Simulation summary

GeSc2SeTeS2 in Imm2 by AM05 (remark: doubtful: it includes the strain energy of another functional's geometry) => GeSc2SeTe3–GeSc2SeS3 mixing energy (Imm2 endmembers as reference) 17.03 meV per atom